{"formula": "α-quartz SiO2", "sg": "P3221", "case": "S on O's site next to interstitial F, charge 0, spin 1/2, about C1 symmetry, nucleus: O with 2 Si at 1.61 Å, 3.26 Å from the atom with the most spin", "xc": "HSE06 hybrid DFT", "¹⁷O A_iso [MHz]": -3.38, "anisotropic part b of the ¹⁷O hyperfine interaction (A∥ = a_iso + 2b) [MHz]": -1.08, "¹⁷O CQ [MHz]": -5.50, "electric field gradient asymmetry parameter": 0.17, "net unpaired spin inside the atomic Voronoi polyhedron [electrons]": 0.008, "local p-channel spin population (PAW-sphere projection) [electrons]": 0.004}
{"formula": "alpha-quartz GeO2", "sg": "P3121", "case": "fluorine–hydrogen defect pair (F_O–H_i), charge +1, spin 1/2, about C1 symmetry, nucleus: O with 2 Ge at 1.75 to 1.76 Å, 1.76 Å from the atom with the most spin", "xc": "r2SCAN on HSE06 geometries", "remark": "this charge is never the stable one; in a test radical the isotropic part was over 25% off the all-electron value", "¹⁷O A_iso [MHz]": -45.3, "anisotropic part b of the ¹⁷O hyperfine interaction (A∥ = a_iso + 2b) [MHz]": -20.0}
{"formula": "α-Al2O3", "sg": "R-3c", "case": "La on Al's site next to La on Al's site, charge -1, spin 1/2, about C1 symmetry, nucleus: O with 3 Al at 1.81 to 2.01 Å and 1 La at 2.45 Å, 2.45 Å from the atom with the most spin", "xc": "DD-PBE0 on HSE06 geometries", "¹⁷O A_iso [MHz]": -55.8, "anisotropic part b of the ¹⁷O hyperfine interaction (A∥ = a_iso + 2b) [MHz]": -3.57, "¹⁷O CQ [MHz]": 3.74, "net unpaired spin inside the atomic Voronoi polyhedron [electrons]": 0.067}
{"formula": "HfSiO4", "sg": "I41/amd", "case": "lanthanum–lanthanum defect pair (LaHf–LaHf), charge -1, spin 1/2, about C2h symmetry, nucleus: O with 1 Si at 1.60 Å, 1 Hf at 2.09 Å and 1 La at 2.50 Å, 2.47 Å from the atom with the most spin, mean of 2 alike", "xc": "DD-PBE0 on HSE06 geometries", "¹⁷O A_iso [MHz]": -9.02, "anisotropic part b of the ¹⁷O hyperfine interaction (A∥ = a_iso + 2b) [MHz]": -19.1, "net unpaired spin inside the atomic Voronoi polyhedron [electrons]": 0.109}
{"formula": "InGaZnO4", "sg": "P2/m", "case": "substitutional cobalt on the gallium site (CoGa), Ga and Zn ordered in rows, charge -1, spin 3/2, about Cs symmetry, nucleus: O with 1 Ga at 1.85 Å, 2 Zn at 1.95 to 2.19 Å and 1 Co at 2.02 Å, 2.02 Å from the atom with the most spin, mean of 2 alike", "xc": "PBEsol on HSE06 geometries", "¹⁷O A_iso [MHz]": -15.0, "anisotropic part b of the ¹⁷O hyperfine interaction (A∥ = a_iso + 2b) [MHz]": -2.94, "¹⁷O CQ [MHz]": 3.78, "net unpaired spin inside the atomic Voronoi polyhedron [electrons]": 0.075}
{"formula": "monoclinic ZrO2", "sg": "P21/c", "case": "substitutional lead on the zirconium site (PbZr), charge -1, spin 1/2, about C1 symmetry, nucleus: O with 3 Zr at 2.13 to 2.21 Å and 1 Pb at 2.31 Å, 2.31 Å from the atom with the most spin", "xc": "PBEsol on HSE06 geometries", "remark": "this charge is never the stable one", "¹⁷O A_iso [MHz]": -56.2, "anisotropic part b of the ¹⁷O hyperfine interaction (A∥ = a_iso + 2b) [MHz]": -15.2, "¹⁷O CQ [MHz]": -1.31, "net unpaired spin inside the atomic Voronoi polyhedron [electrons]": 0.104}
{"formula": "monoclinic HfO2", "sg": "P21/c", "case": "strontium–copper defect pair (Sr_Hf–Cu_i), charge 0, spin 1/2, about C1 symmetry, nucleus: O with 1 Cu at 1.90 Å, 2 Hf at 2.11 to 2.12 Å and 1 Sr at 2.42 Å, 1.9 Å from the atom with the most spin", "xc": "PBEsol on HSE06 geometries", "¹⁷O A_iso [MHz]": -23.3, "anisotropic part b of the ¹⁷O hyperfine interaction (A∥ = a_iso + 2b) [MHz]": -18.5, "¹⁷O CQ [MHz]": 4.63, "net unpaired spin inside the atomic Voronoi polyhedron [electrons]": 0.113}
{"formula": "HfZrO4", "sg": "Pc", "case": "Ga on Hf's site next to Ga on Hf's site, polar orthorhombic phase, Hf and Zr in alternate (001) planes, charge -1, spin 1/2, about C1 symmetry, nucleus: O with 1 Ga at 1.90 Å, 1 Zr at 2.16 Å and 1 Hf at 2.23 Å, 2.88 Å from the atom with the most spin", "xc": "PBEsol on HSE06 geometries", "remark": "this charge is never the stable one", "¹⁷O A_iso [MHz]": -4.16, "anisotropic part b of the ¹⁷O hyperfine interaction (A∥ = a_iso + 2b) [MHz]": -7.28, "¹⁷O CQ [MHz]": -3.79, "net unpaired spin inside the atomic Voronoi polyhedron [electrons]": 0.045}
{"formula": "bixbyite In2O3", "case": "substitutional rhodium on the indium site (RhIn), charge +1, spin 1/2, on the In site with 6 O at a mean 2.18 Å, about Ci symmetry, nucleus: O with 4 In at 2.11 to 2.24 Å, 4.06 Å from the atom with the most spin, mean of 2 alike", "xc": "r2SCAN on HSE06 geometries", "remark": "in a test radical the isotropic part was over 25% off the all-electron value", "¹⁷O A_iso [MHz]": -5.32, "anisotropic part b of the ¹⁷O hyperfine interaction (A∥ = a_iso + 2b) [MHz]": -3.12}
{"formula": "tetragonal rutile SnO2", "case": "substitutional mercury on the tin site (HgSn), charge +1, spin 1/2, about C2h symmetry, nucleus: O with 1 Hg at 2.04 Å and 2 Sn at 2.11 Å, 3.01 Å from the atom with the most spin, mean of 2 alike", "xc": "HSE06 hybrid DFT", "¹⁷O A_iso [MHz]": -8.50, "anisotropic part b of the ¹⁷O hyperfine interaction (A∥ = a_iso + 2b) [MHz]": -5.95, "¹⁷O CQ [MHz]": -11.3, "electric field gradient asymmetry parameter": 0.85, "net unpaired spin inside the atomic Voronoi polyhedron [electrons]": 0.031, "s-orbital spin population in the atom's PAW sphere [electrons]": 0.001}
{"formula": "beta-Ga2O3", "sg": "C2/m", "case": "Mg on Ga's site next to interstitial Ga, charge +1, spin 1/2, on the Ga site with 6 O at a mean 2.00 Å, about C1 symmetry, nucleus: O with 3 Ga at 1.82 to 1.84 Å, 1.82 Å from the atom with the most spin", "xc": "PBEsol on HSE06 geometries", "remark": "this charge is never the stable one", "¹⁷O A_iso [MHz]": -82.4, "anisotropic part b of the ¹⁷O hyperfine interaction (A∥ = a_iso + 2b) [MHz]": -6.47, "¹⁷O CQ [MHz]": 6.21, "net unpaired spin inside the atomic Voronoi polyhedron [electrons]": 0.051}
{"formula": "ZnO", "case": "silver–nitrogen defect pair (AgZn–NO), charge +3, spin 1/2, about Cs symmetry, nucleus: O with 1 N at 1.23 Å, 1.23 Å from the atom with the most spin", "xc": "DD-PBE0 on HSE06 geometries", "¹⁷O A_iso [MHz]": -30.3, "anisotropic part b of the ¹⁷O hyperfine interaction (A∥ = a_iso + 2b) [MHz]": -42.1, "¹⁷O CQ [MHz]": -6.62, "net unpaired spin inside the atomic Voronoi polyhedron [electrons]": 0.352}
{"formula": "tetragonal SrTiO3", "sg": "I4/mcm", "case": "substitutional manganese on the titanium site (MnTi), charge 0, spin 3/2, about C1 symmetry, nucleus: O with 1 Mn at 1.88 Å, 1 Ti at 2.04 Å and 3 Sr at 2.65 to 2.78 Å, 1.88 Å from the atom with the most spin", "xc": "HSE06 hybrid DFT", "remark": "some of the distortion may be the host's own; its structure isn't quite that of the measured centre", "¹⁷O A_iso [MHz]": 0.26, "anisotropic part b of the ¹⁷O hyperfine interaction (A∥ = a_iso + 2b) [MHz]": 3.95, "¹⁷O CQ [MHz]": -5.05, "electric field gradient asymmetry parameter": 0.01, "net unpaired spin inside the atomic Voronoi polyhedron [electrons]": 0.019, "local p-channel spin population (PAW-sphere projection) [electrons]": 0.004}
{"formula": "rutile TiO2", "case": "substitutional rhodium on the titanium site (RhTi), charge +1, spin 1, about Cs symmetry, nucleus: O with 3 Ti at 1.93 to 1.98 Å, 3.53 Å from the atom with the most spin, mean of 2 alike", "xc": "HSE06 hybrid DFT", "¹⁷O A_iso [MHz]": -1.39, "anisotropic part b of the ¹⁷O hyperfine interaction (A∥ = a_iso + 2b) [MHz]": -0.67, "¹⁷O CQ [MHz]": 1.89, "electric field gradient asymmetry parameter": 0.59, "net unpaired spin inside the atomic Voronoi polyhedron [electrons]": 0.011, "local p-channel spin population (PAW-sphere projection) [electrons]": 0.010}
{"formula": "cubic Y2O3", "case": "nitrogen–vacancy defect pair (NO–VO), charge 0, spin 1/2, about C1 symmetry, nucleus: O with 4 Y at 2.18 to 2.35 Å, 6.21 Å from the atom with the most spin", "xc": "r2SCAN on HSE06 geometries", "remark": "in a test radical the isotropic part was over 25% off the all-electron value", "¹⁷O A_iso [MHz]": -10.2, "anisotropic part b of the ¹⁷O hyperfine interaction (A∥ = a_iso + 2b) [MHz]": -1.53}
{"formula": "hexagonal La2O3", "sg": "P-3m1", "case": "N on O's site next to N on O's site, charge -1, spin 1/2, on the O site with 6 La at a mean 2.73 Å and the O site with 4 La at a mean 2.39 Å, about Cs symmetry, nucleus: O with 4 La at 2.37 to 2.45 Å, 3.07 Å from the atom with the most spin", "xc": "r2SCAN on HSE06 geometries", "remark": "this charge is never the stable one; in a test radical the isotropic part was over 25% off the all-electron value", "¹⁷O A_iso [MHz]": -4.39, "anisotropic part b of the ¹⁷O hyperfine interaction (A∥ = a_iso + 2b) [MHz]": -3.50}